Q: What does PBEsol give for S on Si sites at the coincidence-matched bcc Ta(110)/B20 CoSi(001) interface (solute coverage 1 atom per 1.15 nm², 6:15 coincidence cell, 1° rotation, Ta strained 2.7% and -3.2%) (remark: the same calculation in r2SCAN missed its lab check; an idealized interface, with no sites tried inside the Ta; the interface was relaxed in a higher electronic state; the conductor would break within itself first)?
A: The Rice-Wang change in the work of separation per solute atom (negative if embrittling) (solute on the CoSi fracture surface) is -0.69 eV.

Task: estimate the r²SCAN result for arsenic at the Σ5 (310)[001] symmetric tilt grain boundary in bcc molybdenum (one solute per 0.78 nm² of boundary area) (remark: only its sign was checked against measurements).
Answer: Rice-Wang change in the work of separation per solute atom (negative if embrittling) (solute at its most stable site on either fracture surface) -2.37 eV and change in the work of separation per area (solute at its most stable site on either fracture surface) -0.48 J/m²

Task: estimate the PBEsol result for Pb solute atom at the Σ3 (111) symmetric tilt grain boundary about [11̄0] in fcc Cu (one solute per 0.66 nm² of boundary area) (remark: only its sign in r2SCAN was checked against measurements).
Answer: Rice-Wang change in the work of separation per solute atom (negative if embrittling) (solute at its most stable site on either fracture surface) -2.31 eV

Q: What does r²SCAN give for Mg substituting for Ru at the coincidence interface of RuAl(110) with Ti-terminated TiN(111) (Γ = 1/1.64 atoms/nm², 13:21 interface supercell, twisted by 11.3°, TiN lattice strained 1.7% and -1.2%) (remark: this method missed its lab check; an idealized interface, with no sites tried inside the TiN; the conductor would break within itself first)?
A: The Rice-Wang change in the work of separation per solute atom (negative if embrittling) (solute on the RuAl fracture surface) is -1.52 eV and the change in the work of separation per area (solute on the RuAl fracture surface) is -0.15 J/m².

Q: What does PBEsol give for Ni solute atom at the Σ3 (112) symmetric tilt grain boundary about [11̄0] in fcc Al (one solute per 0.78 nm² of boundary area) (remark: only its sign in r2SCAN was checked against measurements; may depend on the cell's size)?
A: The Rice-Wang change in the work of separation per solute atom (negative if embrittling) (solute left where the cleavage finds it) is 1.00 eV.

Q: What does PBEsol give for B substituted for Si at the coincidence heterointerface between (110)-oriented tetragonal MoSi₂ and (110)-oriented bcc Ta (solute coverage 1 atom per 1.06 nm², 3:7 coincidence cell, 24.7° rotation, Ta strained 1.4% and -3.1%) (remark: the same calculation in r2SCAN missed its lab check; an idealized interface, with no sites tried inside the Ta; the conductor would break within itself first)?
A: The Rice-Wang change in the work of separation per solute atom (negative if embrittling) (solute on the MoSi2 fracture surface) is -0.07 eV.

Q: What does RPBE give for interfacial F in the Cu(111)/N-TaN(0001) coincidence interface (N-terminated TaN, WC structure type) (Γ = 1/0.66 atoms/nm², 4:3 interface supercell, twisted by 30°, TaN lattice strained -0.6% and -0.6%) (remark: the same calculation in r2SCAN missed its lab check; an idealized interface, with no sites tried inside the TaN; the fracture surfaces are metastable)?
A: The Rice-Wang change in the work of separation per solute atom (negative if embrittling) (solute on the TaN fracture surface) is -4.24 eV.

Q: What does PBEsol give for Re at the coincidence interface of Mo(110) with Ti(0001) (one solute atom per 1.05 nm², matched at 15:14 surface cells, rotated by 0.4°, Ti strained by 1.4% and -0.6%) (remark: the same calculation in r2SCAN missed its lab check; an idealized interface, with no sites tried inside the Ti; the partner has distorted; a lower, rearranged form isn't counted; may depend strongly on the coverage)?
A: The Rice-Wang change in the work of separation per solute atom (negative if embrittling) (solute on the Mo fracture surface) is 1.69 eV.

Q: What does r²SCAN give for interfacial Mo replacing Ni in the CSL-matched interface of bcc Ta(110) with NiAl(110) (solute coverage 1 atom per 0.70 nm², 2:3 coincidence cell, 0° rotation, Ta strained 0.1% and 0.1%) (remark: this method missed its lab check; an idealized interface, with no sites tried inside the Ta; the conductor would break within itself first)?
A: The Rice-Wang change in the work of separation per solute atom (negative if embrittling) (solute on the NiAl fracture surface) is 0.57 eV and the change in the work of separation per area (solute on the NiAl fracture surface) is 0.13 J/m².

Task: estimate the PBEsol result for W replacing Si at the Σ5 (310) symmetric tilt boundary about [001] in fluorite-structured NiSi₂ (one solute per 0.92 nm² of boundary area) (remark: not checked against measurements; may depend strongly on the coverage; the fracture surfaces are metastable; the cut leaves faces that lie above the crystal's plain ones).
Answer: Rice-Wang change in the work of separation per solute atom (negative if embrittling) (solute at its most stable site on either fracture surface) 0.27 eV